crystal, system, method, remark, "A_iso(14N) of the atom with the highest spin population, q = +2 [MHz]"
N-on-O substitutional defect near the amorphous HfO2/amorphous InGaZn4O7 heterointerface, "2.9 Å deep in the a-InGaZn4O7 layer measured from interface 2, bonded to 1 Ga and 3 Zn", DFT-HSE06, one site in one model; its depth differs with its charge; this method missed its lab check, 33.7